First-principles data

Compound & Symmetry & experiment & Method & Result \\
\hline
tantalum monophosphide (TaP) & P-62m, no. 189 & - & PET-OMat-S (machine-learned potential) & stiffness matrix element C44 71.86 GPa \\
NaLiTa2O6 & R32, no. 155 & - & MACE-MPA-0 (machine-learned potential) & stiffness matrix element C44 80.20 GPa; Poisson's ratio ν_H in the Hill approximation 0.246; polycrystalline longitudinal elastic wave velocity v_l 6.049 km s⁻¹; polycrystalline shear wave velocity 3.510 km s⁻¹; Θ_D (elastic) 511.8 K \\
Ti4NbN5 & R-3m, no. 166 & - & PET-MAD-S 1.6 (machine-learned potential) & stiffness matrix element C44 185.9 GPa \\
palladium (Pd) & - & C44 71.37 GPa (single crystal, 293 K, ultrasonic) & optB88-vdW & stiffness matrix element C44 67.05 GPa \\